{"compound": "WFeHg₂O₆", "space_group": "No. 2", "method": "r²SCAN+U", "calculated band gap [eV]": 2.06}
{"compound": "LiMnCrF6", "space_group": "C2/c", "method": "DFT-PBE", "volume [Å³ per atom]": 14.7}
{"compound": "Cs₂GeF₆ (cesium hexafluorogermanate)", "space_group": "No. 164", "method": "hybrid DFT (HSE06)", "net magnetic moment [μB per atom]": 0.00}
{"compound": "Zn₃Cs₂S₄", "space_group": "No. 72", "method": "DFT-PBE", "volume [Å³ per atom]": 26.6}
{"compound": "Zn₂P₂S₆ (zinc phosphorus trisulfide)", "space_group": "No. 148", "method": "r²SCANh", "formation energy [eV per atom]": -0.55}
{"compound": "Pt₄Ru₄Sb", "space_group": "No. 51", "method": "DFT (r2SCAN)", "bulk modulus [GPa]": 233}
{"compound": "PaK₃Se₄", "space_group": "No. 63", "method": "r²SCAN+rVV10", "formation energy [eV per atom]": -1.48}
{"compound": "Mo₂FeKO₈", "space_group": "No. 164", "method": "DFT (r2SCAN)", "formation energy [eV per atom]": -2.08}